First-principles data

mullite-type PbAlO(BO3); DFT-HSE06; calculated E_g^dir 4.16 eV; calculated E_g (with SOC) 3.86 eV
Sm3SbO7 (Cmcm); DFT-HSE06 (remark: 4f levels left out); calculated E_g^dir 4.82 eV; calculated E_g (with SOC) 4.52 eV
potassium zirconate (Pnma); DFT-HSE06; calculated E_g^dir 5.29 eV
Cu2InAlSeS3 (P1); DFT-HSE06; calculated E_g^dir 1.88 eV